CaOs4Si2 (space group Cmmm) was studied in r2SCAN, where its Ca 3d PDOS at E$_F$ (states/eV/Ca atom) equals 0.088, its Os 5d PDOS at E$_F$ (states/eV/Os atom) equals 0.22 and its Si 3p PDOS at E$_F$ (states/eV/Si atom) equals 0.057.
Pt$_9$V$_2$Nb (space group P4/mmm, no. 123) was studied in r2SCAN, where its Nb 4d PDOS at E$_F$ (states/eV/Nb atom) equals 0.41, its V 3d PDOS at E$_F$ (states/eV/V atom) equals 1.07 and its Pt 5d PDOS at E$_F$ (states/eV/Pt atom) equals 0.40.
Sc3Ru3GeAs2 (space group P-62m) was studied in r2SCAN, where its Sc 3d PDOS at E$_F$ (states/eV/Sc atom) equals 0.15, its Ru 4d PDOS at E$_F$ (states/eV/Ru atom) equals 0.53, its Ge 4s PDOS at E$_F$ (states/eV/Ge atom) equals 0.028, its Ge 4p PDOS at E$_F$ (states/eV/Ge atom) equals 0.12, its As 4s PDOS at E$_F$ (states/eV/As atom) equals 0.004 and its As 4p PDOS at E$_F$ (states/eV/As atom) equals 0.063.
Al$_3$CoY$_{10}$ (space group P6$_3$/mmc, no. 194) was studied in r2SCAN, where its Y 4d PDOS at E$_F$ (states/eV/Y atom) equals 0.77, its Co 3d PDOS at E$_F$ (states/eV/Co atom) equals 0.33 and its Al 3p PDOS at E$_F$ (states/eV/Al atom) equals 0.45.
Within r2SCAN, Pd3CuAg2 (space group Cmmm) is found to have a Pd 4d PDOS at E$_F$ (states/eV/Pd atom) of 0.48, a Cu 3d PDOS at E$_F$ (states/eV/Cu atom) of 0.20 and an Ag 4d PDOS at E$_F$ (states/eV/Ag atom) of 0.069.
Bi$_2$Zr (space group C2/m, no. 12) was studied in r2SCAN+rVV10, where its Zr 4d PDOS at E$_F$ (states/eV/Zr atom) equals 0.49, its Bi 6s PDOS at E$_F$ (states/eV/Bi atom) equals 0.013 and its Bi 6p PDOS at E$_F$ (states/eV/Bi atom) equals 0.18.
Within r2SCAN, TiEu$_3$O$_6$ (space group Cmc2$_1$, no. 36) is found to have a Eu 5d PDOS at E$_F$ (states/eV/Eu atom) of 0.045, a Eu 4f PDOS at E$_F$ (states/eV/Eu atom) of 3.14, a Ti 3d PDOS at E$_F$ (states/eV/Ti atom) of 0.035 and an O 2p PDOS at E$_F$ (states/eV/O atom) of 0.084.
Within r2SCAN, GaCrIr$_2$ (space group P4/mmm, no. 123) is found to have an Ir 5d PDOS at E$_F$ (states/eV/Ir atom) of 0.30, a Cr 3d PDOS at E$_F$ (states/eV/Cr atom) of 0.47, a Ga 4s PDOS at E$_F$ (states/eV/Ga atom) of 0.015 and a Ga 4p PDOS at E$_F$ (states/eV/Ga atom) of 0.090.
Within r2SCAN, Pt$_5$Sc$_4$Y (space group P4/mmm, no. 123) is found to have an Y 4d PDOS at E$_F$ (states/eV/Y atom) of 0.45, a Sc 3d PDOS at E$_F$ (states/eV/Sc atom) of 0.44 and a Pt 5d PDOS at E$_F$ (states/eV/Pt atom) of 0.18.
Within r2SCAN+rVV10, AlBiS (space group C2/m, no. 12) is found to have a Bi 6s PDOS at E$_F$ (states/eV/Bi atom) of 0.013, a Bi 6p PDOS at E$_F$ (states/eV/Bi atom) of 0.18, an Al 3p PDOS at E$_F$ (states/eV/Al atom) of 0.011 and a S 3p PDOS at E$_F$ (states/eV/S atom) of 0.009.
Within r2SCAN, PdNi$_3$TiHf$_2$As$_4$ (space group Pm, no. 6) is found to have a Hf 5d PDOS at E$_F$ (states/eV/Hf atom) of 0.20, a Ti 3d PDOS at E$_F$ (states/eV/Ti atom) of 0.41, a Ni 3d PDOS at E$_F$ (states/eV/Ni atom) of 0.17, a Pd 4d PDOS at E$_F$ (states/eV/Pd atom) of 0.072, an As 4s PDOS at E$_F$ (states/eV/As atom) of 0.005 and an As 4p PDOS at E$_F$ (states/eV/As atom) of 0.065.
Within r2SCAN, Sc3PtSn3 (space group C2/m) is found to have a Sc 3d PDOS at E$_F$ (states/eV/Sc atom) of 0.80, a Pt 5d PDOS at E$_F$ (states/eV/Pt atom) of 0.19, a Sn 5s PDOS at E$_F$ (states/eV/Sn atom) of 0.017 and a Sn 5p PDOS at E$_F$ (states/eV/Sn atom) of 0.29.
La2Au5Zn3 (space group Ibam) was studied in r2SCAN, where its La 5d PDOS at E$_F$ (states/eV/La atom) equals 0.99, its La 4f PDOS at E$_F$ (states/eV/La atom) equals 0.12, its Au 5d PDOS at E$_F$ (states/eV/Au atom) equals 0.063 and its Zn 3d PDOS at E$_F$ (states/eV/Zn atom) equals 0.008.
Within r2SCAN, NiLaC (space group P4$_2$/mmc, no. 131) is found to have a La 5d PDOS at E$_F$ (states/eV/La atom) of 0.28, a La 4f PDOS at E$_F$ (states/eV/La atom) of 0.051, a Ni 3d PDOS at E$_F$ (states/eV/Ni atom) of 0.44 and a C 2p PDOS at E$_F$ (states/eV/C atom) of 0.28.
monoclinic UFeGe (space group P21/m) was studied in r2SCAN, where its U 6d PDOS at E$_F$ (states/eV/U atom) equals 0.24, its U 5f PDOS at E$_F$ (states/eV/U atom) equals 0.89, its Fe 3d PDOS at E$_F$ (states/eV/Fe atom) equals 0.36, its Ge 4s PDOS at E$_F$ (states/eV/Ge atom) equals 0.011 and its Ge 4p PDOS at E$_F$ (states/eV/Ge atom) equals 0.14.
InRh$_3$La$_2$As$_4$ (space group P$\bar{4}$m2, no. 115) was studied in r2SCAN, where its La 5d PDOS at E$_F$ (states/eV/La atom) equals 0.30, its La 4f PDOS at E$_F$ (states/eV/La atom) equals 0.092, its Rh 4d PDOS at E$_F$ (states/eV/Rh atom) equals 0.47, its In 5s PDOS at E$_F$ (states/eV/In atom) equals 0.086, its In 5p PDOS at E$_F$ (states/eV/In atom) equals 0.10 and its As 4s PDOS at E$_F$ (states/eV/As atom) equals 0.050.
Within r2SCAN, Ni$_7$V$_5$ (space group C2/m, no. 12) is found to have a V 3d PDOS at E$_F$ (states/eV/V atom) of 0.96 and a Ni 3d PDOS at E$_F$ (states/eV/Ni atom) of 0.55.
Sr2IrC (space group Immm) was studied in r2SCAN+rVV10, where its Sr 4d PDOS at E$_F$ (states/eV/Sr atom) equals 0.50, its Ir 5d PDOS at E$_F$ (states/eV/Ir atom) equals 0.34 and its C 2p PDOS at E$_F$ (states/eV/C atom) equals 0.27.
Within r2SCAN, D022 Pd$_3$Ta is found to have a Ta 5d PDOS at E$_F$ (states/eV/Ta atom) of 0.62 and a Pd 4d PDOS at E$_F$ (states/eV/Pd atom) of 0.12.
Within r2SCAN, Pd3Cu4Au2 (space group C2/m) is found to have a Pd 4d PDOS at E$_F$ (states/eV/Pd atom) of 0.25, a Cu 3d PDOS at E$_F$ (states/eV/Cu atom) of 0.097 and an Au 5d PDOS at E$_F$ (states/eV/Au atom) of 0.056.
Within r2SCAN, W$_3$Nb$_6$Ta (space group P2$_1$/m, no. 11) is found to have a Ta 5d PDOS at E$_F$ (states/eV/Ta atom) of 1.00, a Nb 4d PDOS at E$_F$ (states/eV/Nb atom) of 0.83 and a W 5d PDOS at E$_F$ (states/eV/W atom) of 0.70.
CuIr$_2$Fe (space group C2/m, no. 12) was studied in r2SCAN, where its Fe 3d PDOS at E$_F$ (states/eV/Fe atom) equals 0.71, its Ir 5d PDOS at E$_F$ (states/eV/Ir atom) equals 0.78 and its Cu 3d PDOS at E$_F$ (states/eV/Cu atom) equals 0.21.
Within r2SCAN, SnMoTi$_2$ (space group P4/mmm, no. 123) is found to have a Ti 3d PDOS at E$_F$ (states/eV/Ti atom) of 0.63, a Mo 4d PDOS at E$_F$ (states/eV/Mo atom) of 0.43, a Sn 5s PDOS at E$_F$ (states/eV/Sn atom) of 0.004 and a Sn 5p PDOS at E$_F$ (states/eV/Sn atom) of 0.030.
AuCuYSi$_2$ (space group I$\bar{4}$m2, no. 119) was studied in r2SCAN, where its Y 4d PDOS at E$_F$ (states/eV/Y atom) equals 0.36, its Cu 3d PDOS at E$_F$ (states/eV/Cu atom) equals 0.072, its Au 5d PDOS at E$_F$ (states/eV/Au atom) equals 0.062 and its Si 3p PDOS at E$_F$ (states/eV/Si atom) equals 0.18.